gaseous TiCl3(dmae)⁻, doublet, anion of: trichloro(2-dimethylaminoethoxo)titanium / ωB97X-D3(BJ) / shortest Ti-Cl distance (center to ligand) 2.350 Å / longest Ti-Cl distance (center to ligand) 2.357 Å / Ti-O distance 1.870 Å / Ti-N distance 2.385 Å / smallest Cl-Ti-Cl angle 97 degrees / largest Cl-Ti-Cl angle 111 degrees
monoclinic hafnia (P21/c, #14), Hf-site Ba next to Hf-site Sn, charge -1, spin 1/2, about C1 symmetry, nucleus: O with 3 Hf at 2.05 to 2.11 Å, 2.61 Å from the atom with the most spin / HSE06 / net p spin on the atom (in its PAW sphere) 0.022 electrons
cubic yttria (Ia-3, #206), Y-site Sn, charge -2, spin 1/2, on the Y site with 6 O at a mean 2.28 Å, about C3 symmetry, nucleus: Sn with 3 O at 2.39 to 2.40 Å, part of the defect and with the most spin / PBEsol on HSE06 geometries (remark: this charge is never the stable one; the isotropic part lacks core polarization) / isotropic ¹¹⁹Sn hyperfine coupling a 267 MHz / axial ¹¹⁹Sn hyperfine coupling b (A∥ = a + 2b) -388 MHz
clean Mo(110) surface, O atom (bonded to C, and to 2 Mo of the surface; one of 2 alike) of intact adsorbed dicobalt hexacarbonyl tert-butylacetylene, coverage 0.65 per nm² / r2SCAN ΔSCF on r2SCAN+rVV10 geometries (remark: not checked against measurements; partly dissociated, with a bond stretched by over 18%) / core-level O 1s binding-energy shift (relative to O bonded to C in gaseous CCTBA, after adding the adsorbate-free surface's work function) -3.63 eV / initial-state part of the O 1s shift (relative to O bonded to C in gaseous CCTBA, after adding the adsorbate-free surface's work function) -0.61 eV / final-state (screening) part of the O 1s shift (relative to O bonded to C in gaseous CCTBA, after adding the adsorbate-free surface's work function) -3.02 eV
Ga at the coincidence-site interface joining Mo(110) to TiN(001), one solute atom per 0.84 nm², matched at 12:10 surface cells, rotated by 26.2°, TiN strained by -1.9% and -4.1% / r²SCAN (remark: not checked against measurements; an idealized interface, with no sites tried inside the TiN; the fracture surfaces are metastable) / free-surface segregation energy from a substitutional site in bulk Mo (negative if bound) (solute on the TiN fracture surface) 1.11 eV
atomic Cl adsorbed on Si-terminated Mo3Si(110) precovered with 3.7 PF3 per nm², 1.35 nm² cell / rev-vdW-DF2 (remark: this method missed its lab check on clean surfaces) / adsorption energy (negative if bound) -3.27 eV / change in adsorption energy from the clean surface (positive if weaker) 0.08 eV
hydrogen-terminated silicon (110) with one Si-H bond per top-layer atom, etch step (*Si)(*SiH)2SiH + I(g) → (*Si)(*SiH)2Si• + HI(g) (I• taking H), 1.25 nm² cell / r2SCAN+rVV10 (remark: without the halogen atom's spin-orbit coupling) / zero-point correction to the adsorption energy before reaction -0.05 eV / zero-point correction to the reaction energy (from the separated reactants to the separated products) -0.07 eV
Mo atom inserted into amorphous Ge2As3Se5, mean over cells' lowest sites / HSE06 on r2SCAN geometries (remark: not checked against measurements; a learned potential made the glass; the guest binds to a flaw of the glass in some cells) / transition level above valence band (+3/+1) 0.38 eV / transition level above valence band (+1/0) 0.44 eV